First-principles data

Crystal & Method & Remark & Result \\
\hline
amorphous Ti35W27Ta24Nb14 oxide & r2SCAN with HSE06's shift & a learned potential made the glass & calculated E$_{Tauc}$ 3.99 eV; index of refraction at 633 nm 2.127 \\
amorphous (La$_2$O$_3$)$_{0.667}$(HfO$_2$)$_{0.333}$ & r2SCAN with HSE06's shift & a learned potential made the glass & calculated E$_{Tauc}$ 5.12 eV; index of refraction at 633 nm 2.072 \\
amorphous Ga$_{24}$Ge$_{36}$Se$_{33}$S$_7$ (at.%) & r2SCAN+rVV10 & a learned potential made the glass & mass per unit volume 4.787 g/cm3; elastic modulus (E) 51.5 GPa; average coordination number Z 3.43; average bond length d$_{avg}$ 2.455 Å; ΔE$_f$ -0.260 eV/atom \\
amorphous (SiO$_2$)$_{0.691}$(BaO)$_{0.245}$(Al$_2$O$_3$)$_{0.064}$ & r2SCAN with HSE06's shift & a learned potential made the glass & calculated E$_{Tauc}$ 6.31 eV; index of refraction at 633 nm 1.579 \\
amorphous Sb37Te63 & r2SCAN+rVV10 & a learned potential made the glass & mass per unit volume 5.899 g/cm3; elastic modulus (E) 21.8 GPa; average coordination number Z 2.64; average bond length d$_{avg}$ 2.899 Å; ΔE$_f$ 0.00206 eV/atom \\
amorphous (ZrO$_2$)$_{0.6}$(WO$_3$)$_{0.4}$ & r2SCAN+rVV10 & a learned potential made the glass & mass per unit volume 5.880 g/cm3; elastic modulus (E) 82.2 GPa; mean cationic coordination number ⟨CN⟩ 5.92; average bond length d$_{avg}$ 2.033 Å; ΔE$_f$ -2.98 eV/atom \\
amorphous (Al$_2$O$_3$)$_{0.439}$(Ta$_2$O$_5$)$_{0.316}$(SiO$_2$)$_{0.246}$ & HSE & a learned potential made the glass & calculated E$_g$ (with band tails) 5.18 eV \\
amorphous (Al$_2$O$_3$)$_{0.752}$(La$_2$O$_3$)$_{0.152}$(TiO$_2$)$_{0.095}$ & r2SCAN with HSE06's shift & a learned potential made the glass & calculated E$_{Tauc}$ 4.48 eV; index of refraction at 633 nm 1.797 \\
amorphous Hf31Zr31Al21Ta17 oxide & r²SCAN & a learned potential made the glass & zero-frequency dielectric constant 18.4 \\
amorphous Ta52Ga26Bi22 oxide & r2SCAN with HSE06's shift & a learned potential made the glass & calculated E$_{Tauc}$ 4.27 eV; index of refraction at 633 nm 2.103 \\
amorphous (In$_2$O$_3$)$_{0.25}$(SnO$_2$)$_{0.5}$(WO$_3$)$_{0.25}$ & r²SCAN & a learned potential made the glass & zero-frequency dielectric constant 15.0 \\
amorphous Si$_{0.72}$Al$_{0.17}$Sc$_{0.11}$O$_{1.132}$N$_{0.485}$ & a learned potential & - & density (d) 2.746 g/cm3; total atomic number density 79.18 atoms/nm³; mean cationic coordination number 4.203 \\
amorphous Si$_{0.89}$Ca$_{0.11}$O$_{0.72}$N$_{0.78}$ & r2SCAN+rVV10 & a learned potential made the glass & mass per unit volume 2.820 g/cm3; elastic modulus (E) 154 GPa; mean cationic coordination number ⟨CN⟩ 4.26; average bond length d$_{avg}$ 1.821 Å; ΔE$_f$ -1.96 eV/atom \\
amorphous Ge$_{29}$As$_{40}$Te$_{31}$ (at.%) & r2SCAN with HSE06's shift & a learned potential made the glass & index of refraction at 1550 nm 4.507 \\
amorphous (TiO$_2$)$_{0.895}$(La$_2$O$_3$)$_{0.053}$(HfO$_2$)$_{0.053}$ & r2SCAN+rVV10 & a learned potential made the glass & mass per unit volume 4.574 g/cm3; elastic modulus (E) 130 GPa; mean cationic coordination number ⟨CN⟩ 6.02; average bond length d$_{avg}$ 2.032 Å; ΔE$_f$ -3.39 eV/atom \\
amorphous Si10Ge6Te49Se35 & r²SCAN & a learned potential made the glass & zero-frequency dielectric constant 15.8 \\